Compound; Space group; System; Theory; Electronic relative permittivity ε_el provided to AMSET
actinium phosphide; Fm-3m, no. 225; temperature: 600, bands: hse06, carriers: electrons, doping: 19; perturbation theory (r²SCAN); 13.6
monoclinic zinc diarsenide; -; -; perturbation theory (r²SCAN); 11.5
Cs2NiO4; Pnma, no. 62; temperature: 600, bands: hse06, carriers: holes, doping: 19; perturbation theory (r²SCAN+U); 3.6
LiTlTe2; I-42d, no. 122; temperature: 600, bands: hse06, carriers: holes, doping: 19; perturbation theory (r²SCAN); 8.7
GaSnSbO6; P42nm, no. 102; temperature: 300, bands: hse06, carriers: electrons, doping: 19; perturbation theory (r²SCAN); 4.1
La3Cu3Bi2Sb2; I213, no. 199; temperature: 300, bands: hse06, carriers: holes, doping: 19; perturbation theory (r²SCAN); 23.6
AgCuSiTe3; Cc; temperature: 600, bands: hse06, carriers: electrons, doping: 19; perturbation theory (r²SCAN); 12.9
K2NaAl3Sn15; P1; temperature: 900, bands: hse06, carriers: holes, doping: 19; perturbation theory (r²SCAN); 16.4
BaSnGeSbAs; R3m, no. 160; -; perturbation theory (r²SCAN); 26.5
Ge3SiTe6; P1, no. 1; -; perturbation theory (r²SCAN); 9.1
BiAsO4; I41/a; temperature: 900, bands: hse06, carriers: electrons, doping: 19; perturbation theory (r²SCAN); 5.0
Hg3Zn4Se7; P63, no. 173; temperature: 900, bands: hse06, carriers: electrons, doping: 19; perturbation theory (r²SCAN); 8.2